Calculated properties

Crystal & Symmetry & System & Method & Remark & Result \\
\hline
HfZr3N4 & C2/m & C substituting for N (next to 1 Hf and 5 Zr), 25% C & optB88-vdW & - & density of states within about 0.4 eV of the Fermi level 0.287 states/eV per atom \\
rhombohedral SrNi4O8 (strontium nickel oxide) & R-3m & Co dopant on a Ni site (CoNi) (site 1 of 2), 25% Co doping & DFT (PBEsol) & - & density of states within about 0.4 eV of the Fermi level 0.585 states/eV per atom; spin polarisation near the Fermi level 32.75 %; net spin moment of the cell 0.890 μB; largest spin moment on one atom 0.226 μB \\
tetragonal Ti2WAl intermetallic & P4/mmm & neutral antisite W on the Ti sublattice (WTi), cell size N_atoms = 32 & r2SCAN+SOC & - & density of states within about 0.4 eV of the Fermi level 0.599 states/eV per atom \\
tetragonal CaAg2GaS4 (calcium silver gallium sulfide) & I-42m & O dopant on a S site (OS), 1/16 substitution & HSE06 hybrid DFT & - & density of states within about 0.4 eV of the Fermi level 0.158 states/eV per atom \\
Rh2Cd5 & Pbam & neutral Ar interstitial, 28-atom cell & r2SCAN+SOC & - & density of states within about 0.4 eV of the Fermi level 0.348 states/eV per atom \\
tetragonal Pd2CuSn intermetallic & P4/mmm & Ga dopant on a Sn site (GaSn), 1/8 substitution & HSE06 hybrid DFT & - & density of states within about 0.4 eV of the Fermi level 0.369 states/eV per atom \\
SrZr2Pt2 & I4/mmm & neutral Sr vacancy, 25-atom cell & OFR2 & - & density of states within about 0.4 eV of the Fermi level 0.616 states/eV per atom \\
tetragonal MgHf12Al3 intermetallic & P4/mmm & neutral interstitial H atom (H_i), cell size N_atoms = 32 & MGGAC & - & density of states within about 0.4 eV of the Fermi level 0.746 states/eV per atom \\
hcp Ag & P63/mmc & - & HSE03 & - & density of states within about 0.4 eV of the Fermi level 0.246 states/eV per atom \\
tetragonal Fe2CoAl4 intermetallic & I4/mmm & Ni dopant on an Al site (NiAl), 1/16 substitution & optPBE-vdW & doubtful: the average over energy may be far from the value at the Fermi level itself, and can even change the other way & density of states within about 0.4 eV of the Fermi level 0.910 states/eV per atom \\
hexagonal CoAl3 intermetallic & P6_3/mmc & neutral Co vacancy (VCo), cell size N_atoms = 32 & OFR2 & - & density of states within about 0.4 eV of the Fermi level 0.265 states/eV per atom \\
Au2CuIn2Sn & P-4m2 & Zn substituting for Cu, 1 in 4 & r2SCAN meta-GGA & - & density of states within about 0.4 eV of the Fermi level 0.344 states/eV per atom \\
tetragonal RuCo8S8 (ruthenium cobalt sulfide) & I4/mmm & Cl dopant on a S site (ClS) (4-fold site), 1/16 substitution & mBEEF & - & density of states within about 0.4 eV of the Fermi level 0.501 states/eV per atom \\
TaNb3W2C3 & P3m1 & - & BEEF-vdW & - & density of states within about 0.4 eV of the Fermi level 0.396 states/eV per atom \\
trigonal Mg3Y3Cu2Zn intermetallic & P31m & - & r2SCAN meta-GGA & - & density of states within about 0.4 eV of the Fermi level 0.729 states/eV per atom \\
Ti3Cu2O & P4132 & neutral O interstitial, 24-atom cell & SCAN & - & density of states within about 0.4 eV of the Fermi level 0.795 states/eV per atom \\
tetragonal W3B2 (tungsten boride) & P4/mbm & neutral W vacancy (VW) (4-fold site), cell size N_atoms = 30 & MS0 & - & density of states within about 0.4 eV of the Fermi level 0.396 states/eV per atom \\
tetragonal TaWMo3 intermetallic & I4mm & Nb dopant on a W site (NbW), 1/5 substitution & DFT-LDA & - & density of states within about 0.4 eV of the Fermi level 0.456 states/eV per atom \\
tetragonal Mg4LaGa3 intermetallic & P4/mmm & - & vdW-DF-C09 & - & density of states within about 0.4 eV of the Fermi level 0.349 states/eV per atom \\
tetragonal Ti3Co4Ni2Al3 intermetallic & P4mm & neutral antisite Ti on the Ni sublattice (TiNi) (13-fold site), cell size N_atoms = 48 & DFT (PBEsol) & - & density of states within about 0.4 eV of the Fermi level 0.855 states/eV per atom; spin polarisation near the Fermi level 0.63 % \\
monoclinic Sc5SiSe4S & C2/m & - & vdW-DF2 & - & density of states within about 0.4 eV of the Fermi level 0.271 states/eV per atom \\
triclinic Ga6Al2N5As3 & P1 & neutral interstitial H atom (H_i), cell size N_atoms = 32 & r2SCAN-L & - & density of states within about 0.4 eV of the Fermi level 0.106 states/eV per atom \\
hexagonal VNi2Ga intermetallic & P6_3/mmc & neutral Ni vacancy (Vac_Ni), cell size N_atoms = 32 & DFT (PBEsol) & - & density of states within about 0.4 eV of the Fermi level 0.780 states/eV per atom; spin polarisation near the Fermi level 3.69 %; net spin moment of the cell 0.992 μB; largest spin moment on one atom 0.852 μB \\
orthorhombic Co2InSn2Pb intermetallic & Cmmm & - & HSE06 hybrid DFT & - & density of states within about 0.4 eV of the Fermi level 0.392 states/eV per atom \\
tetragonal ordered Ta2Se0.25S0.75 & I4mm & - & rev-vdW-DF2 & - & density of states within about 0.4 eV of the Fermi level 0.552 states/eV per atom; energy of mixing from Ta2Se and Ta2S in the P4/nmm structure 4.201 meV/atom \\
YAu2Al4Si & P4/nmm & In substituting for Au (5-fold site), 1 in 8 & HSE12 & - & density of states within about 0.4 eV of the Fermi level 0.152 states/eV per atom \\
orthorhombic TiIrO4 (titanium iridium oxide) & Pmn2_1 & neutral Ir vacancy (VIr), cell size N_atoms = 48 & DFT (PBEsol) & doubtful: the average over energy may be far from the value at the Fermi level itself, and can even change the other way & density of states within about 0.4 eV of the Fermi level 0.343 states/eV per atom \\
trigonal Mg6ZnAl intermetallic & P3m1 & - & HISS & - & density of states within about 0.4 eV of the Fermi level 0.327 states/eV per atom \\
cubic Pt7Cu intermetallic & Fm-3m & Ni dopant on a Pt site (NiPt) (next to 12 Pt), 1/28 substitution & BEEF-vdW & - & density of states within about 0.4 eV of the Fermi level 1.284 states/eV per atom \\
orthorhombic W2MoCo3 intermetallic & Pmm2 & - & r2SCAN meta-GGA & - & density of states within about 0.4 eV of the Fermi level 1.099 states/eV per atom \\
monoclinic TaW3Mo2N6 (tantalum tungsten molybdenum nitride) & Cm & neutral antisite Ta on the W sublattice (TaW) (site 3 of 3), cell size N_atoms = 36 & BEEF-vdW & - & density of states within about 0.4 eV of the Fermi level 0.484 states/eV per atom \\
Sr3Zn8Ga3 & P-1 & neutral Ga vacancy (5-fold site), 28-atom cell & r2SCAN+D4 & - & density of states within about 0.4 eV of the Fermi level 0.373 states/eV per atom \\